crystal  space group  system  method  remark  largest spin moment on one atom [μB]  experiment
MnTiO4  Cmmm  -  DFT-LDA  not the ground state  2.599  -
Rb2VW3O12  Cm  -  PBE+U  -  0.980  -
FeLiMg<sub>6</sub>O<sub>8</sub>  P4/mmm, #123  -  PBE+U  -  4.320  -
MnCl2  C2/m  -  DFT-LDA  -  4.419  -
CoF<sub>6</sub>O<sub>3</sub>V<sub>2</sub>  C2, #5  -  r²SCAN  -  2.980  -
Br<sub>4</sub>FeRb  P4/mmm, #123  -  HSE  -  3.915  -
CdF<sub>6</sub>LiV  P-31c, #163  -  PBE+U  -  1.890  -
Ni<sub>6</sub>O<sub>8</sub>TlY  Pm-3, #200  -  PBE+U  -  1.550  -
Ge<sub>2</sub>SiV<sub>9</sub>  P-4m2, #115  -  GGA-PBE  -  0.000  -
praseodymium oxyselenide  P-3m1, #164  -  HSE06+D3(BJ)  -  1.895  -
hexagonal ReS₂Se₂W  P6̄m2  at 6 GPa  DFT-LDA  -  0.000  -
Mn2SeTe  P2/m  -  r²SCAN  -  4.379  -
TiHf2TaO8  P2  -  SCAN  -  0.705  -
FeO<sub>8</sub>RbSn<sub>3</sub>  Cm, #8  -  r²SCAN  -  4.140  -
CaF<sub>10</sub>Mn<sub>2</sub>  C2, #5  -  PBE+U  -  2.910  -
MnGeO3  R3  on the lattice of MnSnO3  GGA-PBEsol  -  4.321  unstrained MnGeO3 (orthorhombic, Pbca): ordered moment = 4.27 μB (for Mn, 1.1 K, Mn II site)
Ag<sub>3</sub>Al<sub>5</sub>FeIn  P3m1, #156  -  GGA-PBE  -  0.000  -
Ag<sub>2</sub>Ge<sub>4</sub>Ni<sub>5</sub>O<sub>14</sub>  P-1, #2  -  PBE+U  -  1.800  -
Cl<sub>6</sub>CoRb<sub>2</sub>Zn  P-3m1, #164  -  HSE  -  2.658  -
NbS<sub>2</sub>Se<sub>2</sub>V  -  atomically thin sheet  GGA-PBEsol  doubtful  0.530  -
MnZnS2  Cm  -  PBEsol+U  -  4.419  -
AsMn<sub>2</sub>PS<sub>6</sub>  -  atomically thin sheet  r²SCAN  -  4.021  -
LiYMnO4  Pnma  -  PBE+U  -  2.940  -
CsNi2F5  Imma  -  r²SCAN  -  1.750  -